Simulation summary

Within PBEsol, NbZn2Ag (P4/mmm) (on the lattice of NbAu2Ag) is found to have a N(E) within ~0.2 eV of EF of 0.439 states/eV per atom, an average vF of 5.612 10⁵ m/s, a Drude plasma energy ħω_p averaged over directions of 5.361 eV, a basal-plane Drude plasma energy ħω_p of 5.803 eV, a Drude plasma energy ħω_p along the c axis of 4.345 eV and an orientation-averaged ρλ product of 11.95 10⁻¹⁶ Ω m².